Crystal	Symmetry	Method	Result
PdTeO3	C2/m	r2SCAN+rVV10	E_above_hull 75 meV per atom; E_coh per atom 3.94 eV atom⁻¹; density ρ 6.99 g/cm³; energy of formation including the spin-orbit interaction -0.832 eV atom⁻¹
FrSnS3	P-1	r2SCAN+rVV10	V_zz(Fr) 13.4 ×10²¹ V/m²; quadrupole asymmetry parameter for francium 0.25; V_zz(Sn) -6.44 ×10²¹ V/m²; quadrupole asymmetry parameter for tin 0.16
NiSnTe	Pmn2_1	DFT-r2SCAN	theoretical E_g^SOC 0.00 eV
Sc2SnSe4	C2/m	r2SCAN+rVV10	E_above_hull 64 meV per atom; E_coh per atom 4.73 eV atom⁻¹; density ρ 4.77 g/cm³; energy of formation including the spin-orbit interaction -1.479 eV atom⁻¹
LiCaNp2O8	Cm	r2SCAN+U	ΔE_f -2.8 eV atom⁻¹
Dion–Jacobson phase CsSr2Nb3O10	-	DFT-r2SCAN	slope of E_g versus pressure -4.1 meV/GPa; theoretical bandgap volume deformation potential α_V 0.36 eV; incompressibility K 87.2 GPa
CsSrHgI5	C2/c	r2SCAN+rVV10	average net Bader charge per Cs atom 0.84 e; average net Bader charge per Sr atom 1.54 e; average net Bader charge per Hg atom 0.47 e; average net Bader charge per I atom -0.57 e
PtZn2Al6	Immm	DFT-r2SCAN	5d orbital population per Pt atom (occupied states) 9.0; platinum 5d band centre (filled states only, Fermi level at zero) -4.75 eV; 3d orbital population per Zn atom (occupied states) 9.9; zinc 3d band centre (filled states only, Fermi level at zero) -8.16 eV; 3p orbital population per Al atom (occupied states) 2.3; aluminum 3p band centre (filled states only, Fermi level at zero) -3.75 eV
SrLaAgTeS2	Cmcm	r2SCAN+rVV10	distance between the nearest silver and sulfur atoms 2.53 Å; distance between the nearest silver and tellurium atoms 2.76 Å; distance between the nearest lanthanum and sulfur atoms 2.91 Å; distance between the nearest strontium and sulfur atoms 3.11 Å
Nb2V4Ge3C3	C2/c	DFT-r2SCAN	average net Bader charge per Nb atom 1.43 e; average net Bader charge per V atom 1.26 e; average net Bader charge per Ge atom -0.82 e; average net Bader charge per C atom -1.82 e
ordered Na0.5Li0.5AlTe2	I-4	r2SCAN+rVV10 shifted to the HSE06 gap	direct optical absorption onset E_onset at 1 μm⁻¹ 3.49 eV; theoretical offset of the absorption onset above the band gap 0.27 eV; direct optical absorption onset E_onset at 10 μm⁻¹ 3.68 eV; α_dir(589 nm) 0.00 per μm; photovoltaic efficiency limit of a 0.5 μm film from direct optical transitions 1.3 %
Na2Ca3Br6Cl2	R-3m	r2SCAN+rVV10	ΔE_f -2.2 eV atom⁻¹
Ca2Pd4GeAs3	P-4m2	DFT-r2SCAN	average volume per atom 19 A^3/atom
C36H34CoN2O6	P-1	r2SCAN+rVV10	distance between the nearest hydrogen and carbon atoms 1.08 Å; distance between the nearest carbon and oxygen atoms 1.25 Å; distance between the nearest nitrogen and carbon atoms 1.33 Å; smallest carbon–carbon separation d_min 1.36 Å; distance between the nearest cobalt and oxygen atoms 2.05 Å
Au4GaSn	Cmc2_1	DFT-r2SCAN	Au 5d partial density of states at the Fermi level per eV per Au atom 0.094; Ga 4s partial density of states at the Fermi level per eV per Ga atom 0.15; Ga 4p partial density of states at the Fermi level per eV per Ga atom 0.36; Sn 5s partial density of states at the Fermi level per eV per Sn atom 0.11; Sn 5p partial density of states at the Fermi level per eV per Sn atom 0.47
TaVB4	Immm	DFT-r2SCAN	N(E_F) with SOC 0.25 per eV per atom; cohesion energy calculated with SO coupling 6.87 eV atom⁻¹
KTi(SO4)2·H2O	P2_1/m	DFT-HSE06	theoretical minimum direct band gap 3.26 eV
ZnNi2O4	Cm	r2SCAN+U	electron effective mass m_e* at 2° to [101] 0.84 mₑ; electron effective mass m_e* at 22° to [10−1] 1.1 mₑ; m_e*[010] 1.1 mₑ
Pd6Ag2P	Fm-3m	DFT-r2SCAN	4d orbital population per Pd atom (occupied states) 9.3; palladium 4d band centre (filled states only, Fermi level at zero) -2.76 eV; 4d orbital population per Ag atom (occupied states) 9.9; silver 4d band centre (filled states only, Fermi level at zero) -3.89 eV; 3p orbital population per P atom (occupied states) 3.2; phosphorus 3p band centre (filled states only, Fermi level at zero) -5.94 eV
MgPtCu2	I-4m2	DFT-r2SCAN	ε_2^inter(0.5 eV) 10; ε_2^inter(0.75 eV) 24; ε_2^inter(1 eV) 38; ε_2^inter(1.25 eV) 26; ε_2^inter(1.5 eV) 18; ε_2^inter(2 eV) 16
La2AgAl2	C2/m	DFT-r2SCAN	unscreened Drude plasma energy 2.41 eV; minimum unscreened plasma energy over polarizations 2.26 eV; lowest-energy plasmon 11.80 eV; LSPR quality factor −ε′/ε″ (λ = 633 nm) 0.19; solar energy absorption of an opaque layer 41 %; visible light transmission (VLT) through a 10 nm film 25 %
ThCr2Si2-type NdCo2Si2	-	DFT-r2SCAN	5d orbital population per Nd atom (occupied states) 2.4; neodymium 5d band centre (filled states only, Fermi level at zero) -2.94 eV; 3d orbital population per Co atom (occupied states) 8.0; cobalt 3d band centre (filled states only, Fermi level at zero) -2.13 eV; 3p orbital population per Si atom (occupied states) 2.9; silicon 3p band centre (filled states only, Fermi level at zero) -3.52 eV
ordered BaAu2In0.5Al1.5	P-4m2	DFT-r2SCAN	theoretical E_g^SOC 0.00 eV
SrPd2GaAl	P4/nmm	DFT-r2SCAN	3p orbital population per Al atom (occupied states) 2.2; aluminum 3p band centre (filled states only, Fermi level at zero) -2.88 eV
Mg9AgIn2	P4/mmm	DFT-r2SCAN	average volume per atom 21 A^3/atom
Rb3MgCd2Br9	P-3m1	r2SCAN + SOC	magnitude of the valence-band spin splitting 0.00 meV; valence-band spin-splitting coefficient α 0.00 eV Å; conduction-band spin splitting 0.00 meV; conduction-band spin-splitting coefficient α 0.00 eV Å
Ca2Au7In	P-4m2	DFT-r2SCAN	avg. Im ε_inter for λ from 800 to 2500 nm 41
Y4Fe3Al16	P4/mmm	DFT-r2SCAN	theoretical VBM–CBM gap 0.0 eV
HgBiAs	Cmcm	r2SCAN+rVV10	bulk modulus B_0 42 GPa
Rb2PtHgH6	P-3m1	r2SCAN+rVV10	basal-plane hole effective mass 2.9 mₑ; hole effective mass along the c axis 0.37 mₑ
KZn2(BO3)Br2	R32	DFT-r2SCAN	2p orbital population per O atom (occupied states) 5.2; centroid of the occupied O 2p PDOS (E_VBM = 0) -3.04 eV; 4p orbital population per Br atom (occupied states) 5.7; centroid of the occupied Br 4p PDOS (E_VBM = 0) -0.87 eV
Zr4Pd3Au	Pm	DFT-r2SCAN	elastic constant C11 206 GPa; elastic constant C12 135 GPa; elastic constant C13 124 GPa; elastic constant C22 208 GPa; elastic constant C23 125 GPa; elastic constant C33 147 GPa